DFT results

bare W(110), reaction HfI4 → HfI3* + I* at a full inhibitor layer of butanethiol (bound by BuSH → C4H9S* + ½ H2; 6.1 per nm²), 1.48 nm² cell, gas at 10 Pa | transition-state theory on rev-vdW-DF2//r2SCAN+rVV10 (remark: not checked against measurements; from a constrained structure, not a true saddle; the final products' energy is unknown; the inhibitors move aside, over an unknown barrier; with estimated vibrations) | log10 of the net rate per site in s⁻¹, ignoring competing reactions (150 °C) -51.1 | log10 of the net rate per site in s⁻¹, ignoring competing reactions (250 °C) -41.7 | log10 of the net rate per site in s⁻¹, ignoring competing reactions (350 °C) -35.3
OH-terminated α-cristobalite SiO2(101) (single silanols, 4.9 OH/nm²), reaction O-[C3H9Si]* + HfCl4 → O-HfCl3* + [C3H9Si]Cl at a full inhibitor layer of (dimethylamino)trimethylsilane (bound by SiMe3(NMe2) + H* → SiC3H9* + C2H7N; 2.5 per nm²), less one molecule per cell,, 10 Pa gas pressure, 1.63 nm² cell | transition-state theory on optB88-vdW//r2SCAN+rVV10 (remark: not checked against measurements; with estimated vibrations) | log10 of the net rate per site in s⁻¹, ignoring competing reactions (150 °C) -12.6 | log10 of the net rate per site in s⁻¹, ignoring competing reactions (250 °C) -10.0 | log10 of the net rate per site in s⁻¹, ignoring competing reactions (350 °C) -8.5
pristine TiN(100), reaction [C5H8N]* + Ru(EtCp)2 → EtCp* + [C5H8N]Ru(EtCp)* (Ru(EtCp)2 = bis(ethylcyclopentadienyl)ruthenium) at a full inhibitor layer of pentanenitrile (bound by BuCN → C5H8N* + ½ H2; 2.8 per nm²), less one molecule per cell,, 10 Pa gas pressure, 1.78 nm² cell | transition-state theory on rev-vdW-DF2//r2SCAN+rVV10 (remark: not checked against measurements; from a constrained structure, not a true saddle; its electronic state is in doubt; the constraint may raise the top; with estimated vibrations) | log10 of the net rate per site in s⁻¹, ignoring competing reactions (150 °C) -21.8 | log10 of the net rate per site in s⁻¹, ignoring competing reactions (250 °C) -17.8 | log10 of the net rate per site in s⁻¹, ignoring competing reactions (350 °C) -15.5
bare Cu(111), reaction Ru(acac)2(CO)2 → Ru(acac)(CO)2* + acac* (Ru(acac)2(CO)2 = bis(acetylacetonato)dicarbonylruthenium), 1.48 nm² cell, gas at 10 Pa | transition-state theory on optB88-vdW//r2SCAN+rVV10 (remark: r2SCAN+rVV10 missed its lab check on sticking probabilities; a higher saddle may lie on the way; the adsorbed molecule has a nearly broken bond; the product can fall back, so it assumes a further step that takes 1 s) | log10 of the net rate per site in s⁻¹, ignoring competing reactions (150 °C) 2.5 | log10 of the net rate per site in s⁻¹, ignoring competing reactions (250 °C) 0.7 | log10 of the net rate per site in s⁻¹, ignoring competing reactions (350 °C) -1.7 | log10 of the net rate per site in s⁻¹, ignoring competing reactions (450 °C) -3.4
bare Ru(10-10) slab, reaction MoCl5 → MoCl4* + Cl*, 10 Pa gas pressure, 0.92 nm² cell | transition-state theory on r2SCAN+rVV10 (remark: this method missed its lab check on sticking probabilities; r2SCAN+rVV10's magnetism here may be an artefact) | log10 of the net rate per site in s⁻¹, ignoring competing reactions (150 °C) 4.2 | log10 of the net rate per site in s⁻¹, ignoring competing reactions (250 °C) 4.1 | log10 of the net rate per site in s⁻¹, ignoring competing reactions (350 °C) 4.1 | log10 of the net rate per site in s⁻¹, ignoring competing reactions (450 °C) 4.1
Mo(110), with half a layer of O in threefold hollows (2×1), reaction [C4H9S]* + Ru(EtCp)2 → EtCp* + [C4H9S]Ru(EtCp) (Ru(EtCp)2 = bis(ethylcyclopentadienyl)ruthenium) at a full inhibitor layer of butanethiol (bound by BuSH → C4H9S* + ½ H2; 5.0 per nm²), less one molecule per cell,, 1.82 nm² cell, gas at 10 Pa | transition-state theory on rev-vdW-DF2//r2SCAN+rVV10 (remark: not checked against measurements; a higher saddle may lie on the way; from a constrained structure, not a true saddle; the reference layer relaxed to a lower form; with estimated vibrations) | log10 of the net rate per site in s⁻¹, ignoring competing reactions (150 °C) -37.4 | log10 of the net rate per site in s⁻¹, ignoring competing reactions (250 °C) -30.4 | log10 of the net rate per site in s⁻¹, ignoring competing reactions (350 °C) -25.6
bare cubic-phase TaN(100) with a distortion, reaction Ru(chd)(CO)3 → C9H7O3Ru* + H* (by C-H scission, on the surface's metal atoms; Ru(chd)(CO)3 = tricarbonyl(1,3-cyclohexadiene)ruthenium), 10 Pa gas pressure, 1.54 nm² cell | transition-state theory on rev-vdW-DF2//r2SCAN+rVV10 (remark: this method missed its lab check on sticking probabilities; a structure isn't fully relaxed; assumes that the H is carried off; its electronic state is in doubt; other bonds change too; the ideal slab's distortion is peculiar to this cell) | log10 of the net rate per site in s⁻¹, ignoring competing reactions (150 °C) 0.0 | log10 of the net rate per site in s⁻¹, ignoring competing reactions (250 °C) 2.5 | log10 of the net rate per site in s⁻¹, ignoring competing reactions (350 °C) 3.9 | log10 of the net rate per site in s⁻¹, ignoring competing reactions (450 °C) 4.1
a-HfO2 surface covered with fluorine at 6.7 atoms/nm², reaction F* + HfCl4 → Cl* + HfFCl3, 10 Pa gas pressure, 1.19 nm² cell | transition-state theory on r2SCAN+rVV10 (remark: this method missed its lab check on sticking probabilities; includes a rearrangement of the surface; one patch of a glass that a learned potential made; the product can fall back, so it assumes a further step that takes 1 s; the saddle may be that of another motion; the slab has a lower form) | log10 of the net rate per site in s⁻¹, ignoring competing reactions (150 °C) -1.9 | log10 of the net rate per site in s⁻¹, ignoring competing reactions (250 °C) 0.1 | log10 of the net rate per site in s⁻¹, ignoring competing reactions (350 °C) 2.9 | log10 of the net rate per site in s⁻¹, ignoring competing reactions (450 °C) 3.8
amorphous Al2O3 with 7.2 OH/nm², reaction O-[C3H9Si]* + ZnEt2 → O-ZnEt* + [C3H9Si]Et (ZnEt2 = diethylzinc) at a full inhibitor layer of (dimethylamino)trimethylsilane (bound by SiMe3(NMe2) + H* → SiC3H9* + C2H7N; 2.7 per nm²), 10 Pa gas pressure, 1.11 nm² cell | transition-state theory on rev-vdW-DF2//r2SCAN+rVV10 (remark: not checked against measurements; one patch of a glass that a learned potential made; the slab has a lower form; with estimated vibrations) | log10 of the net rate per site in s⁻¹, ignoring competing reactions (150 °C) -18.6 | log10 of the net rate per site in s⁻¹, ignoring competing reactions (250 °C) -15.3 | log10 of the net rate per site in s⁻¹, ignoring competing reactions (350 °C) -12.9
NH2/H-terminated Si(100)-(2×1) (one of each per dimer, all NH2 on the same side of the dimer row), reaction Si-H* + HfCl4 → Si-HfCl3* + HCl, 10 Pa gas pressure, 1.18 nm² cell | transition-state theory on HSE06-D3(BJ)//r2SCAN+rVV10 (remark: r2SCAN+rVV10 missed its lab check on sticking probabilities; with estimated vibrations) | log10 of the net rate per site in s⁻¹, ignoring competing reactions (150 °C) -12.2 | log10 of the net rate per site in s⁻¹, ignoring competing reactions (250 °C) -7.1 | log10 of the net rate per site in s⁻¹, ignoring competing reactions (350 °C) -3.7 | log10 of the net rate per site in s⁻¹, ignoring competing reactions (450 °C) -2.4